We ran r2SCAN+rVV10 on ZrO2 in the tetragonal P42/nmc phase with S at an anion-site fraction of 6.25% (stress-free, Zr32O60S4 cell) (remark: the tetragonal cell is distorted, and is tetragonal only on average) and found that its average bond length of S is 2.556 Å.